Calculated properties

Co21PdAl17Te2 (space group I4mm) / r²SCAN / maximum local magnetic moment 2.19 μB / magnetization 0.15 T / absolute DOS spin polarization at EF 18 % / energy of the lowest non-ferromagnetic order relative to the ferromagnetic state -6 meV per magnetic atom
As1 Ba1 Mn2 N1 (space group Cmcm) / r²SCAN / maximum local magnetic moment 3.35 μB / magnetization 0.00 T / energy of the lowest non-ferromagnetic order relative to the ferromagnetic state -440 meV per magnetic atom
S25 Ti23 (space group Pm) / r²SCAN (remark: the magnetic order is undecided) / maximum local magnetic moment 0.22 μB / magnetization 0.02 T / absolute DOS spin polarization at EF 26 % / energy of the lowest non-ferromagnetic order relative to the ferromagnetic state -0.2 meV per magnetic atom
Al2 Ce1 O6 Y1 (space group R32) / r2SCAN+U (remark: the magnetic order is undecided) / maximum local magnetic moment 0.94 μB / magnetization 0.11 T / energy of the lowest non-ferromagnetic order relative to the ferromagnetic state 0.0 meV per magnetic atom